Computed values

r2SCAN+rVV10 predicts that tetragonal (P42/nmc) HfO2 with Al on 3.12% of the cation sites and H on 1.56% of the anion sites (stress-free, one quasi-random Hf31AlO63H cell) (remark: the tetragonal cell is distorted, and is tetragonal only on average) has a mean Born effective charge on Al atoms of 3.25 e, a mean Born effective charge on Hf atoms of 5.18 e, a mean Born effective charge on O atoms of -2.58 e and a mean Born effective charge on H atoms of -0.95 e.
r2SCAN+rVV10 predicts that Pca2₁ ZrO2 with 3.12% Al on cation sites and 1.56% Cl on anion sites (stress-free, one quasi-random Zr31AlO63Cl cell) has a mean Born effective charge on Al atoms of 3.33 e, a mean Born effective charge on Zr atoms of 5.36 e, a mean Born effective charge on O atoms of -2.67 e and a mean Born effective charge on Cl atoms of -1.14 e.